tetragonal YInAl2 [P4/mmm, #123]
functional: HSE06 hybrid DFT
computed band-gap energy: 0.00 eV

orthorhombic YNiGe2(100) surface [Cmcm, #63], film thickness 8.1 Å
functional: HSE03
computed band-gap energy: 0.00 eV